compound; space group; system; theory; remark; mean electron mass [m_e]
NaBiO2; No. 166; -; DFT (PBE); -; 0.46
MgS; P63mc; -; DFT (r2SCAN); -; 0.28
ordered Hf0.75Ti0.25O2; No. 65; -; AM05+U; -; 1.44
ordered Hf0.5Ti0.5O2; No. 47; -3.6% [100] uniaxial strain; DFT (PBEsol); doubtful; 0.82
zirconium(IV) silicate; No. 88; at the lattice parameters of ZrGeO4; DFT (PBEsol); doubtful; 3.59
WSTe; Cm; -; PBE+D3(BJ); doubtful; 0.54
ordered AlSb0.75As0.25; No. 215; -; DFT (PBEsol); -; 0.17
ordered W0.5Mo0.5Se2; No. 59; ε_biax = +1% in the (010) plane, all other strains zero; GFN1-xTB (tight binding); doubtful; 0.97
KYTi2O6; No. 38; at the lattice parameters of KLaTi2O6; DFT (PBE); -; 1.50
AlB2N3; No. 42; -; rVV10; -; 0.65
ordered In0.5Al0.5N; No. 187; -; DFT (PBE); -; 0.13
NaScZn4As4; No. 10; -; DFT (r2SCAN); doubtful: the gap is so narrow that the bands may be inverted; 0.33